Simulation summary

Ru(0001), with a quarter layer of O in hcp hollows (2×2), band of the antisymmetric C-H stretch of CH3 bonded to N (the lower in wavenumber of 2 such; 2 modes per cell) at the reacting site after the step SiMe3(NMe2) → SiMe3* + NMe2*, 1.0 nm² cell
functional: r2SCAN+rVV10
remark: such values missed their lab check in r2SCAN+rVV10; the product may have lower forms
intensity-weighted centroid of the harmonic frequencies: 3033 cm⁻¹
fundamental frequency in the Morse oscillator model: 2901 cm⁻¹
harmonic frequency with H replaced by D: 2247 cm⁻¹

4H-silicon carbide (space group P63mc, no. 186), (O_i + Ga_Si) complex, 4H polytype, charge 0, Cs symmetry, local vibrational mode: the highest of 2, mainly a stretch of C-O
functional: HSE06 at r2SCAN's lattice
harmonic wavenumber: 1328 cm⁻¹

bare Al(111) surface, band of the umbrella of CH3 bonded to Si (2 modes per cell) at the reacting site after the step SiMe3* → SiMe2* + Me* (earlier: SiMe3(NMe2) dissociates at its bond to NMe2), 1.1 nm² surface cell
functional: rev-vdW-DF2
remark: such values missed their lab check in r2SCAN+rVV10; the product may have lower forms
intensity-weighted centroid of the harmonic frequencies: 1208 cm⁻¹

amorphous InGaZnO4 surface carrying 6.9 × 10¹⁴ OH/cm², band of the bend of OH bonded to Ga (the lower in wavenumber of 2 such; one mode per cell) at the reacting site before the step O-H* + AlMe3 → O-AlMe2* + CH4, 1.2 nm² surface cell
functional: rev-vdW-DF2
remark: such values missed their lab check in r2SCAN+rVV10; one small patch, and a learned potential made the glass
harmonic wavenumber: 825 cm⁻¹

hydroxylated m-HfO2(-111) surface (OH coverage: 2.3 nm⁻² terminal, 2.3 nm⁻² bridging), band of the bend of OH bonded to two Hf (the 2nd highest in wavenumber of 3 such; one mode per cell) at the reacting site after the step O-H* + HfBr4 → O-HfBr3* + HBr, 1.3 nm² surface cell
functional: DFT (PBEsol)
remark: such values missed their lab check in r2SCAN+rVV10; the product may have lower forms
harmonic wavenumber: 1031 cm⁻¹

α-cristobalite SiO2(101) with 4.9 single silanols per nm², band of the antisymmetric deformation of CH3 bonded to C (2 modes per cell) at the reacting site after the step O-H* + SiMe3(OEt) → O-SiMe2(OEt)* + CH4, 1.6 nm² cell
functional: rev-vdW-DF2
remark: such values missed their lab check in r2SCAN+rVV10; the product may have lower forms
intensity-weighted centroid of the harmonic frequencies: 1434 cm⁻¹

bare Mo(110) surface, band of the rock of CH3 bonded to C (mixed with the skeletal bend at CH bonded to two C and N; skeletal bend at N bonded to two C and two Mo; the 6th highest in wavenumber of 8 such; one mode per cell) at the reacting site after the step SiH3(NiPr2) → SiH3* + NiPr2*, 1.1 nm² surface cell
functional: rev-vdW-DF2
remark: such values missed their lab check in r2SCAN+rVV10; the product may have lower forms
harmonic wavenumber: 439 cm⁻¹

wurtzite gallium nitride, (F_i + Sn_Ga) complex, charge 0, Cs symmetry, local vibrational mode: the 2nd highest of 6, mostly of atoms other than the defect's F
functional: RPBE at r2SCAN's lattice
harmonic wavenumber: 786 cm⁻¹

bare (0001) surface of α-Al2O3, band of the Mo-O stretch of O bonded to two Al and Mo (mixed with the skeletal bend at Al bonded to six O; one mode per cell) at the reacting site after the step MoF6 → MoF5* + F*, 1.4 nm² surface cell
functional: DFT (PBEsol)
remark: such values missed their lab check in r2SCAN+rVV10; the product may have lower forms
harmonic wavenumber: 782 cm⁻¹

Si(111), with one OH on each top Si atom, band of the bend of OH bonded to Si (4 modes per cell) at the reacting site after the step O-H* + SiMe3(NMe2) → O-SiMe3* + HNMe2, 1.2 nm² cell
functional: DFT (PBEsol)
remark: an idealized termination; the product may have lower forms
intensity-weighted centroid of the harmonic frequencies: 915 cm⁻¹

bare p(2x2) Ge(100) slab with buckled Ge–Ge dimers, band of the C-C stretch of CH3 bonded to C (mixed with the N-C stretch of CH3 bonded to N; the 2nd highest in wavenumber of 3 such; 2 modes per cell) at the reacting site after the step Hf(NEtMe)4 → Hf(NEtMe)3* + NEtMe*, 1.3 nm² surface cell
functional: r2SCAN+rVV10
remark: the product may have lower forms
intensity-weighted centroid of the harmonic frequencies: 1046 cm⁻¹

beta-gallium oxide, (Ca_Ga + Be_Ga) complex, charge 0, at a 6-fold site of Ga and a 4-fold site of Ga, C1 symmetry, local vibrational mode: the highest of 2
functional: PBEsol at r2SCAN's lattice
remark: its lab check passed, but had no case like this
harmonic wavenumber: 918 cm⁻¹